Simulation summary

Calculations on an O atom (bonded to 3 In and 1 Ga; 3.88 Å from the defect) at interstitial H (charge -1; as H on metal; nearest metals In at 1.8 Å, In at 1.9 Å, Ga at 2.8 Å, In at 3.1 Å and In at 3.4 Å) in amorphous indium gallium oxide with an atomic In:Ga ratio of 3:1 with r²SCAN (remark: not checked against measurements; a learned potential made the glass; usually not the lowest form at this charge; without the cell's charged background, about 0.2 eV higher per unit of positive charge; with the core hole its sign may differ) yield an initial-state O 1s core-level binding energy shift relative to the O average in the defect-free film of 0.10 eV and a ΔE_B(O 1s, initial state) with respect to the same site in the defect-free cell of 0.02 eV.